Simulation summary

Q: What does HSE06+D3 give for cinnabar (HgS) [P3221] (-0.75% biaxial strain in the (11-20) plane)?
A: The energy relative to the unstrained cell is 0.434 meV/atom and the mean in-plane stress, positive in tension is -0.294 GPa.

Q: What does vdW-DF2 give for rhombohedral graphite (C) (-0.75% uniaxial strain along [11-20])?
A: The energy relative to the unstrained cell is 1.625 meV/atom and the uniaxial stress, positive in tension is -7.285 GPa.

Q: What does MACE-MPA-0 (machine-learned potential) give for Na2ScInCl6 [R3] (+2.25% uniaxial strain along [1-100], other dimensions held)?
A: The energy relative to the unstrained cell is 1.188 meV/atom and the uniaxial stress, positive in tension is 0.577 GPa.

Task: estimate the r²SCAN+D3(BJ) result for Ge3As2Sb [C2/m] (+1.5% biaxial strain in the (001) plane).
Answer: energy relative to the unstrained cell 3.002 meV/atom and mean in-plane stress, positive in tension 1.391 GPa

Task: estimate the PET-OMAD-S (machine-learned potential) result for PtPdSi2 [P21/m] (+3.6% biaxial strain in the (010) plane, other dimensions held).
Answer: energy relative to the unstrained cell 40.19 meV/atom and mean in-plane stress, positive in tension 11.22 GPa

Q: What does PET-OMat-S (machine-learned potential) give for IrNiCu₃Al₅ [Cm, monoclinic] (+4.5% shear strain between [100] and [010])?
A: The energy relative to the unstrained cell is 6.440 meV/atom and the shear stress is 3.238 GPa.

Task: estimate the r²SCAN-L result for rhombohedral ScCuO₂ (+4.5% biaxial strain in the (0001) plane).
Answer: energy relative to the unstrained cell 32.00 meV/atom and mean in-plane stress, positive in tension 9.055 GPa

Q: What does PET-OMat-S (machine-learned potential) give for VNb₅Sn₂ [P4̄m2, tetragonal] (+0.8% biaxial strain in the (100) plane)?
A: The energy relative to the unstrained cell is 1.298 meV/atom and the mean in-plane stress, positive in tension is 1.405 GPa.

Q: What does HSE06 give for Fe₂Sb₃ [R3̄c, rhombohedral] (+1.5% biaxial strain in the (0001) plane) (remark: doubtful)?
A: The energy relative to the unstrained cell is 2.721 meV/atom and the mean in-plane stress, positive in tension is 1.396 GPa.

Task: estimate the SevenNet-l3i5 (machine-learned potential) result for MgPb₃Sn₂Se₆ [P3m1, trigonal] (-2% uniaxial strain along [11-20]).
Answer: energy relative to the unstrained cell 1.535 meV/atom and uniaxial stress, positive in tension -0.884 GPa

Q: What does MACE-MPA-0 (machine-learned potential) give for Cs₂FeBrF₆ [I4/mmm, tetragonal] (-2.4% uniaxial strain along [110])?
A: The energy relative to the unstrained cell is 1.241 meV/atom and the uniaxial stress, positive in tension is -0.812 GPa.

Task: estimate the PET-MAD-S 1.6 (machine-learned potential) result for Mg₃BN₃ [P4/mmm, tetragonal] (+1.5% biaxial strain in the (100) plane).
Answer: energy relative to the unstrained cell 4.700 meV/atom and mean in-plane stress, positive in tension 4.589 GPa